{"formula": "CeRhAsN", "sg": "P4/nmm", "xc": "r2SCAN", "⟨q_Bader⟩(Ce) [e]": 1.95, "⟨q_Bader⟩(Rh) [e]": -0.27, "⟨q_Bader⟩(As) [e]": -0.24, "⟨q_Bader⟩(N) [e]": -1.45}
{"formula": "ZnCuYGe₂", "sg": "I4̄m2, no. 119", "xc": "r2SCAN", "⟨q_Bader⟩(Y) [e]": 1.67, "⟨q_Bader⟩(Cu) [e]": -0.15, "⟨q_Bader⟩(Zn) [e]": 0.16, "⟨q_Bader⟩(Ge) [e]": -0.84}
{"formula": "SnTlCsSe₂", "sg": "C2/m, no. 12", "xc": "r2SCAN+rVV10", "⟨q_Bader⟩(Cs) [e]": 0.77, "⟨q_Bader⟩(Tl) [e]": 0.45, "⟨q_Bader⟩(Sn) [e]": 0.71, "⟨q_Bader⟩(Se) [e]": -0.96}
{"formula": "K2NaAlBi2", "sg": "Ibam", "xc": "r2SCAN+rVV10", "⟨q_Bader⟩(K) [e]": 0.75, "⟨q_Bader⟩(Na) [e]": 0.78, "⟨q_Bader⟩(Al) [e]": 1.29, "⟨q_Bader⟩(Bi) [e]": -1.79}
{"formula": "Al₅Y₄Ca", "sg": "P4/mmm, no. 123", "xc": "r2SCAN", "⟨q_Bader⟩(Ca) [e]": 1.25, "⟨q_Bader⟩(Y) [e]": 1.35, "⟨q_Bader⟩(Al) [e]": -1.33}
{"formula": "NbZr₂B₆", "sg": "P6/mmm, no. 191", "xc": "r2SCAN", "⟨q_Bader⟩(Zr) [e]": 1.62, "⟨q_Bader⟩(Nb) [e]": 1.45, "⟨q_Bader⟩(B) [e]": -0.78}
{"formula": "AlRu₅Y₂Si₂", "sg": "P4/mbm, no. 127", "xc": "r2SCAN", "⟨q_Bader⟩(Y) [e]": 1.66, "⟨q_Bader⟩(Ru) [e]": -1.17, "⟨q_Bader⟩(Al) [e]": 1.49, "⟨q_Bader⟩(Si) [e]": 0.52}
{"formula": "BaZnOSe", "sg": "Cmcm", "xc": "r2SCAN", "⟨q_Bader⟩(Ba) [e]": 1.51, "⟨q_Bader⟩(Zn) [e]": 0.99, "⟨q_Bader⟩(O) [e]": -1.39, "⟨q_Bader⟩(Se) [e]": -1.12}
{"formula": "Pd₇Ba₃Ge₄", "sg": "C2/m, no. 12", "xc": "r2SCAN", "⟨q_Bader⟩(Ba) [e]": 1.27, "⟨q_Bader⟩(Pd) [e]": -0.50, "⟨q_Bader⟩(Ge) [e]": -0.08}
{"formula": "ThAg₆F₁₂", "sg": "R3̄, no. 148", "xc": "r2SCAN", "⟨q_Bader⟩(Ag) [e]": 0.97, "⟨q_Bader⟩(Th) [e]": 2.98, "⟨q_Bader⟩(F) [e]": -0.73}
{"formula": "Ag₂PtSc₃", "sg": "P4/mmm, no. 123", "xc": "r2SCAN", "⟨q_Bader⟩(Sc) [e]": 1.60, "⟨q_Bader⟩(Pt) [e]": -1.94, "⟨q_Bader⟩(Ag) [e]": -1.43}
{"formula": "Ga₆Mn₆Sc", "sg": "Imm2, no. 44", "xc": "r2SCAN", "⟨q_Bader⟩(Sc) [e]": 1.56, "⟨q_Bader⟩(Mn) [e]": 0.14, "⟨q_Bader⟩(Ga) [e]": -0.40}